Formula & Symmetry & Theory & Average distance from the Bi site to its 6 nearest neighbors [Å] \\
\hline
Na3Mn2BiO6 & C2 & HSE06 & 2.346 \\